Computed values

Within DFT-r2SCAN, MoSb2O8 [P21] is found to have a modulus of rigidity of 77 GPa and a modulus of elasticity of 185 GPa. AgMg2LiAs2 [I-42d] was studied in DFT-HSE06, where its computed minimum direct band gap equals 1.36 eV and its computed E_gap with SO coupling equals 1.28 eV. GaBP2 [I-42d] was studied in r2SCAN+rVV10, where its density equals 3.85 g/cm³, its decomposition energy ΔEd (compound minus competing phases) equals 127 meV per atom and its E_coh equals 4.48 eV per atom. Within DFT-r2SCAN, Ru8Ba7O32 [P1] is found to have a modulus of rigidity of 15 GPa and a modulus of elasticity of 39 GPa. Within DFT-r2SCAN, the (102) facet of Al4Cu9Sr [I4/mcm] is found to have a surface energy per unit area of 1.46 J/m^2. GaHg2NaTe4 [I-42m] (face: (0 0 1)) was studied in r2SCAN+rVV10 (remark: with most of the surface rearranged), where its surface energy weighted by Wulff facet area fractions equals 0.26 J/m^2, its percentage of total facet area from the dominant form in the equilibrium morphology equals 48 %, its flatness of the minimum-surface-energy crystal shape equals 1.33, its equilibrium crystal shape (ECS) elongation equals 1, its Wadell sphericity of the Wulff polyhedron equals 0.90 and its E_f of a 5 nm nanoparticle equals -0.332 eV per atom. Within r2SCAN+U, MoCrO4 [C2/m] is found to have a heat of formation of -2.11 eV per atom. Ag3NaGe2O6 [C2/m] was studied in DFT-r2SCAN, where its bulk modulus B equals 140 GPa.